Computed values

We ran r2SCAN+rVV10 + harmonic transition-state theory on rescaled rev-vdW-DF2 geometries and vibrations on near-surface diffusion of H away from the bulk in Ni/Si-terminated NiSi(111) (axes b < a < c, 1.3 H atoms/nm², from its most stable site 2.15 to 4.3 Å deep to that up to 2.15 Å deep, no tunneling) (remark: not checked against measurements) and found that its log10 of the rate coefficient in 1/s at 200 °C is 10.6, its log10 of the rate coefficient in 1/s at 300 °C is 11.0 and its log10 of the rate coefficient in 1/s at 400 °C is 11.3. When a vacancy of C in 4H-SiC [P63mc] (4H polytype, charge +1, spin 1/2, on the quasi-cubic site of C, about Cs symmetry, nucleus: Si with 4 C at 1.88 to 1.90 Å, 3.03 Å from the atom with the most spin, mean of 2 alike) is calculated with HSE06 (remark: the isotropic part lacks core polarization), the isotropic hyperfine constant a(²⁹Si) is -14.7 MHz and the anisotropic part b of the silicon-29 hyperfine interaction (where A∥ = a + 2b) is -1.68 MHz. When a Zn atom (bonded to 3 O; to 4 O without the defect; 2.52 Å from the defect) at an O vacancy (charge +2; the missing O was bonded to 4 Zn; nearest metals Zn at 2.4 Å, Zn at 2.5 Å, Zn at 2.6 Å, Zn at 2.6 Å and Zn at 3.3 Å) in amorphous indium-zinc oxide (1:3 In:Zn) is calculated with HSE06 on r2SCAN geometries (remark: such values missed their lab check; a learned potential made the glass; includes a lasting rearrangement of the glass), the ⁶⁷Zn NQCC (C_Q) is 54.3 MHz. We ran r2SCAN+rVV10//rev-vdW-DF2 on CH3C(CH)NCCHN adsorbed on Co/Si-terminated CoSi(100) (remark: the same calculation in rev-vdW-DF2 missed its lab check; the slab's lower magnetic state isn't used) and found that its formation energy referenced to gas-phase CH4, NH3 and H2 is 7.16 eV. We ran a collision-limit estimate on CCSD(T)//PBE0-D3(BJ) on the gas-phase reaction CoCp(CO)(OH2) → CoCp(CO) + H2O (remark: not checked against measurements; a ground state's spin is unsure; a large T1 diagnostic; at the collision or kT/h limit) and found that its log10 of an upper bound on the high-pressure rate constant in s⁻¹ at 200 °C is 13.0. When a substitutional fluorine impurity at the oxygen site neighboring a hydrogen interstitial in α-quartz silica [P3221] (lowest-energy structure taken separately for each charge) is calculated with HSE06 (remark: the pair may not be bound; not checked against measurements), the (0/2-) thermodynamic transition level above the valence band edge is 7.30 eV. We ran ωB97M-V/SMD//B3LYP-D4 with 12 explicit outer waters on aqueous [BiF(H2O)7]²⁺ (dodecahedral, singlet) and found that its summed IAO partial charge of the outer waters is 0.55 e. When the nitrogen–vacancy pair in diamond cubic silicon [Fd-3m] (charge 0, spin 1/2, about Cs symmetry, nucleus: Si with 4 Si at 2.34 to 2.38 Å, 5.9 Å from the atom with the most spin, mean of 2 alike) is calculated with DD-PBE0 on HSE06 geometries (remark: the isotropic part lacks core polarization), the isotropic hyperfine constant a(²⁹Si) is -18.3 MHz and the anisotropic part b of the silicon-29 hyperfine interaction (where A∥ = a + 2b) is -3.66 MHz. We ran HISS on O vacancy with added H near the amorphous HfO2/amorphous In3GaZn2O8 interface (distance from interface 1 into the amorphous HfO2: 0.1 Å) (remark: one site in one model; a lower structure may be missing; the passivant doesn't stay bonded at the defect; includes a wider rearrangement of the stack; not checked against measurements) and found that its Eb(H) at constant q = +2 (vs. free H atom, Eb > 0 means bound) is 2.16 eV, its binding energy of H relative to a free H atom (positive if bound), Fermi level at the VBM of amorphous In3GaZn2O8 is 6.19 eV, its H binding energy with EF at midgap of a-In3GaZn2O8 (free-atom reference, positive = bound) is 4.59 eV and its detachment energy of hydrogen as a free atom when the Fermi level lies at the conduction band edge of amorphous In3GaZn2O8 is 3.00 eV. We ran r2SCAN+rVV10 on B3 (zinc blende) Al0.75Sc0.25N containing 12.5 at.% substitutional Mg (cation-site basis) and 4.17% compensating V_N (N-site basis) (σ = 0, single SQS configuration, Al30Sc12Mg6N46) (remark: not checked against measurements) and found that its a-axis lattice constant is 4.545 Å. We ran r2SCAN+rVV10 on the reaction HfCl4 → HfCl3* + Cl* (dissociative adsorption) on bare (101) face of anatase-phase TiO2 (lateral cell area of 1.16 nm²) and found that its difference in zero-point energy between the transition state and the adsorbed state is -0.02 eV, its ZPE contribution to the saddle-point energy relative to the separated reactants is 0.01 eV, its ΔE_ZPE of adsorption, prior to reaction is 0.03 eV and its ZPE correction to the reaction energy, separated reactants → product is 0.02 eV. We ran r2SCAN+rVV10 + transition-state theory with a kT/h prefactor on a regular Ge-O bond near the interface of GeO2 on Ge(001) (1.4 Å into the amorphous GeO2 from interface 1, total charge 0, reaction: Ge-O + HF → Ge-F + H-O) (remark: one path at one site in one model; may include a change elsewhere in the stack; the bonds that change differ from those named; more than one step, with one saddle converged; the reactants have a lower arrangement; not checked against measurements) and found that its log10 kf (kf in s⁻¹, ZPE-corrected) at 125 °C is 7.3 and its log10 kf (kf in s⁻¹, ZPE-corrected) at 400 °C is 9.8.